First-principles data

Crystal & Symmetry & Method & Result \\
\hline
Zr$_2$NbI$_6$ & P-1, triclinic & r2SCAN+D4 & total magnetic moment per atom 0.00 μB/atom \\
LiZnScN$_2$ & P3m1, trigonal & HSE06 hybrid DFT & computed E$_g$^dir 3.50 eV \\
GaAlPoTe$_4$ & I-4, tetragonal & HSE06 hybrid DFT & computed energy band gap 1.98 eV \\
Tl3AlF6 & I4/m & GGA-PBE & average volume per atom 18.3 Å³/atom \\
AsHCl2 & P212121 & r2SCAN+D4 & average volume per atom 22.0 Å³/atom \\
K$_4$NaAl$_5$Te$_{10}$ & P1, triclinic & HSEsol & formation energy -0.86 eV per atom \\
Pd$_2$AuHg & Fm-3m, cubic & GGA-PBE & total magnetic moment per atom 0.00 μB/atom \\
Ba$_4$As$_2$O & I4mm, tetragonal & r2SCAN+rVV10 & average volume per atom 32.5 Å³/atom \\